Simulation summary

We ran r²SCAN molecular dynamics on the recoil ejection of AlCl from the surface of (110) surface of aluminum, initially bare, with 1.1 chlorine atoms added per square nanometer (kick along the outward normal to the group fragment of 1 Al and 1 Cl as a whole, which has 7 Al-Al bonds to the surface and whose Al lies 2.15 Å below the highest atom, 0.90 nm² cell at 0 K, one trajectory after a recoil of 2.704 eV) and found that its magnetic moment within the fragment of 1 Al and 1 Cl's atomic spheres (at 20.77 fs) is 0.00 μB, its magnetic moment within the fragment of 1 Al and 1 Cl's atomic spheres (at 38 fs) is 0.00 μB, its magnetic moment within the fragment of 1 Al and 1 Cl's atomic spheres (at 65.19 fs) is 0.00 μB, its magnetic moment within the fragment of 1 Al and 1 Cl's atomic spheres (at 92.46 fs) is 0.00 μB, its magnetic moment within the fragment of 1 Al and 1 Cl's atomic spheres (at 135.31 fs) is 0.00 μB and its magnetic moment within the fragment of 1 Al and 1 Cl's atomic spheres (at 189.85 fs) is 0.00 μB.